Calculated properties

We ran r2SCAN meta-GGA on an O atom (neighbours Zn at 1.90 Å (which has 3 O), Zn at 1.93 Å (3 O), Zn at 1.99 Å (4 O), Zn at 2.08 Å (4 O); H at 2.29 Å; 1.85 Å from the defect) at an O vacancy holding one H (charge 0; as H on metal; the missing O was bonded to 1 Ga and 3 Zn; nearest metals Zn at 1.6 Å, Zn at 1.7 Å, Zn at 1.8 Å, Zn at 3.5 Å and Zn at 3.5 Å) in amorphous oxide with a metal composition of In:Ga:Zn = 1:3:6 (remark: not checked against measurements; a learned potential made the glass; this form is never the stable one in HSE06) and found that its contact hyperfine parameter for O-17 is -43.9 MHz, its oxygen-17 principal hyperfine parameter A of smallest magnitude is -23.5 MHz, its ¹⁷O hyperfine tensor eigenvalue of second-largest magnitude is -23.7 MHz and its principal ¹⁷O HFCC (largest in magnitude) is -84.6 MHz.
We ran r2SCAN meta-GGA on an O atom (neighbours Zn at 1.87 Å (which has 4 O), Zn at 1.97 Å (4 O), In at 2.06 Å (5 O); 2.54 Å from the defect) at interstitial H (charge 0; as H on metal; nearest metals Zn at 1.7 Å, In at 2.2 Å, Zn at 2.5 Å, Ga at 2.8 Å and In at 3.1 Å) in amorphous InGaZnO4 of low density (5.24 g/cm³) (remark: a learned potential made the glass; the structure isn't a minimum in HSE06; this form is never the stable one in HSE06) and found that its contact hyperfine parameter for O-17 is -27.3 MHz, its oxygen-17 principal hyperfine parameter A of smallest magnitude is -10.1 MHz, its ¹⁷O hyperfine tensor eigenvalue of second-largest magnitude is -10.3 MHz and its principal ¹⁷O HFCC (largest in magnitude) is -61.6 MHz.
We ran LAK on r2SCAN geometries on an O atom (neighbours Zn at 1.98 Å (which has 4 O), Zn at 1.98 Å (5 O), Ga at 2.13 Å (5 O), In at 2.24 Å (5 O); 3.35 Å from the defect) at an O vacancy (charge +1; the missing O was bonded to 1 In, 1 Ga and 1 Zn; nearest metals Ga at 1.7 Å, In at 2.0 Å, Zn at 2.5 Å, Ga at 3.2 Å and Ga at 3.5 Å) in amorphous oxide with a metal composition of In:Ga:Zn = 1:4:1 (remark: not checked against measurements; a learned potential made the glass; this form is never the stable one in HSE06) and found that its contact hyperfine parameter for O-17 is -46.0 MHz, its oxygen-17 principal hyperfine parameter A of smallest magnitude is -34.2 MHz, its ¹⁷O hyperfine tensor eigenvalue of second-largest magnitude is -34.5 MHz and its principal ¹⁷O HFCC (largest in magnitude) is -69.4 MHz.
We ran HSE06 on r2SCAN geometries on an O atom (neighbours Ga at 1.79 Å (which has 3 O), Zn at 1.94 Å (5 O), Zn at 1.97 Å (4 O); 2.89 Å from the defect) at an O vacancy (charge +1; the missing O was bonded to 3 Ga; nearest metals Ga at 1.6 Å, Ga at 1.9 Å, Ga at 2.7 Å, Zn at 3.2 Å and Zn at 3.2 Å) in amorphous ternary oxide containing gallium and zinc in a mole ratio of 1 to 1 (remark: not checked against measurements; a learned potential made the glass; this form is never the stable one in HSE06) and found that its contact hyperfine parameter for O-17 is -18.1 MHz, its oxygen-17 principal hyperfine parameter A of smallest magnitude is -1.1 MHz, its ¹⁷O hyperfine tensor eigenvalue of second-largest magnitude is -1.5 MHz and its principal ¹⁷O HFCC (largest in magnitude) is -51.7 MHz.
We ran HSE06 on r2SCAN geometries on an O atom (neighbours Ga at 1.84 Å (which has 3 O), Ga at 1.90 Å (4 O), Ga at 1.92 Å (4 O); 2.83 Å from the defect) at an O vacancy (charge +1; the missing O was bonded to 3 Ga; nearest metals Ga at 1.8 Å, Ga at 1.9 Å, Ga at 2.1 Å, Zn at 2.7 Å and Ga at 3.6 Å) in amorphous oxide with a metal composition of In:Ga:Zn = 1:2:1 (remark: not checked against measurements; a learned potential made the glass; this form is never the stable one in HSE06) and found that its contact hyperfine parameter for O-17 is -57.3 MHz, its oxygen-17 principal hyperfine parameter A of smallest magnitude is -45.5 MHz, its ¹⁷O hyperfine tensor eigenvalue of second-largest magnitude is -46.1 MHz and its principal ¹⁷O HFCC (largest in magnitude) is -80.5 MHz.
We ran HSE06 on r2SCAN geometries on an O atom (neighbours Ga at 1.98 Å (which has 5 O), Ga at 2.03 Å (4 O), In at 2.23 Å (7 O), In at 2.27 Å (5 O); 2.59 Å from the defect) at an O vacancy (charge +1; the missing O was bonded to 3 Ga; nearest metals Ga at 1.8 Å, Ga at 2.0 Å, Ga at 2.2 Å, In at 3.3 Å and Ga at 3.4 Å) in amorphous In-Ga oxide (In:Ga = 1:2) (remark: not checked against measurements; a learned potential made the glass; this form is never the stable one in HSE06) and found that its contact hyperfine parameter for O-17 is -59.2 MHz, its oxygen-17 principal hyperfine parameter A of smallest magnitude is -45.3 MHz, its ¹⁷O hyperfine tensor eigenvalue of second-largest magnitude is -45.4 MHz and its principal ¹⁷O HFCC (largest in magnitude) is -87.0 MHz.
We ran r2SCAN meta-GGA on an O atom (neighbours In at 2.19 Å (which has 4 O), In at 2.21 Å (5 O), In at 2.26 Å (6 O), In at 2.35 Å (4 O); 2.92 Å from the defect) at an O vacancy (charge +1; the missing O was bonded to 1 In, 1 Ga and 1 Zn; nearest metals In at 1.5 Å, Zn at 2.1 Å, Zn at 2.8 Å, Ga at 3.2 Å and Ga at 3.4 Å) in amorphous In-Ga-Zn oxide (In:Ga:Zn = 4:2:3) (remark: not checked against measurements; a learned potential made the glass; this form is never the stable one in HSE06) and found that its contact hyperfine parameter for O-17 is -73.0 MHz, its oxygen-17 principal hyperfine parameter A of smallest magnitude is -62.9 MHz, its ¹⁷O hyperfine tensor eigenvalue of second-largest magnitude is -63.0 MHz and its principal ¹⁷O HFCC (largest in magnitude) is -93.0 MHz.
When an O atom (neighbours Zn at 1.96 Å (which has 4 O), Zn at 1.97 Å (4 O), Zn at 2.00 Å (5 O), Zn at 2.03 Å (5 O); 2.54 Å from the defect) at interstitial H (charge 0; as H on metal; nearest metals Zn at 1.8 Å, Zn at 2.4 Å, Zn at 2.4 Å, Zn at 2.7 Å and Zn at 3.1 Å) in amorphous oxide with a metal composition of In:Ga:Zn = 1:1:2 is calculated with HSE06 on r2SCAN geometries (remark: a learned potential made the glass; this form is never the stable one in HSE06), the contact hyperfine parameter for O-17 is -30.2 MHz, the oxygen-17 principal hyperfine parameter A of smallest magnitude is -16.7 MHz, the ¹⁷O hyperfine tensor eigenvalue of second-largest magnitude is -16.9 MHz and the principal ¹⁷O HFCC (largest in magnitude) is -56.9 MHz.